First-principles data

Task: estimate the r²SCAN result for an O atom (bonded to 3 In and 1 Zn; 2.88 Å from the defect) at an O vacancy holding two H (charge 0; as two H on metals; the missing O was bonded to 3 In and 1 Zn; nearest metals In at 2.1 Å, In at 2.1 Å, In at 2.1 Å, In at 3.3 Å and In at 3.8 Å) in amorphous In-Ga-Zn oxide (In:Ga:Zn = 4:1:1) (remark: not checked against measurements; a learned potential made the glass; includes a lasting rearrangement of the glass; with the core hole its sign may differ).
Answer: O 1s binding energy shift in the initial-state approximation, relative to the O mean in the pristine film -0.16 eV and initial-state O 1s core-level binding energy shift relative to the same atom in the defect-free structure 0.00 eV

Task: estimate the ωB97M-V/SMD//B3LYP-D4 result for Si–Ge hydrolysis (cluster: Si(GeH<sub>3</sub>)<sub>2</sub>(OH)-GeH<sub>3</sub>, model for: SiGe, reagent and solvent: water) (3 further explicit waters, in pure water, associative path) (remark: this method missed its lab check).
Answer: electronic energy of the third intermediate relative to the separated reactants (with the bond broken and a new group on the center) 23.0 kJ/mol, electronic energy of the fourth saddle point (hydrogen transfer) measured from the separated-reactant limit 28.2 kJ mol⁻¹ and electronic energy of the exit-channel complex relative to the separated-reactant asymptote -97.4 kJ mol⁻¹

Q: What does r2SCAN-D4//PBE0-D3(BJ) give for the gas-phase reaction Al(CH3)2Cp → Al(cyclo[CCHCHCHCH])(CH3) + CH4 (remark: the same calculation in ωB97M-V missed its lab check on main-group barriers)?
A: The ΔH‡(298 K), single step is 258.4 kJ mol⁻¹.

Q: What does a collision-limit estimate on CCSD(T)//PBE0-D3(BJ) give for the gas-phase reaction SiMe3(NHiPr) → SiMe3 + NHiPr (remark: not checked against measurements)?
A: The upper limit of log10 k∞ (k∞ in s⁻¹) at 200 °C is -27.8, the upper limit of log10 k∞ (k∞ in s⁻¹) at 300 °C is -19.5 and the upper limit of log10 k∞ (k∞ in s⁻¹) at 400 °C is -13.6.